First-principles data

- atomic Cl adsorbed on hydroxylated monoclinic HfO2(-111), with 2.3 terminal OH and 2.3 bridging OH per nm², coverage 0.76 per nm²: HSE06-D3//r2SCAN+rVV10 (remark: not checked against measurements) energy of adsorption, negative when adsorption is favorable -1.21 eV, ΔE_ads relative to ½ Cl2(g) 0.10 eV
- ClF3 on the α-cristobalite SiO2(101) facet with 4.9 Si–CH3 moieties per nm², molecular adsorbate, areal density 0.61 nm⁻²: RPBE-D3//r2SCAN+rVV10 (remark: not checked against measurements; at best metastable, as a reacted form is lower in r2SCAN+rVV10) energy of adsorption, negative when adsorption is favorable -0.34 eV
- W(CO)6/W(110): optB88-vdW//rev-vdW-DF2 (remark: the same calculation in rev-vdW-DF2 missed its lab check) E_ad (negative = bound) -0.50 eV, ΔE_f [W(s), CH4(g), H2O(g), H2(g) reference] 10.33 eV
- SiH3(NiPr2)/fluorinated β-Ga2O3(010) (F_t 2.9 nm⁻², F_br 8.7 nm⁻²), molecular adsorbate, areal density 0.73 nm⁻²: ωB97M-V//r2SCAN+rVV10 (remark: not checked against measurements; the surface is metastable, as it has a lower form; at best metastable, as a reacted form is lower in r2SCAN+rVV10) energy of adsorption, negative when adsorption is favorable -1.30 eV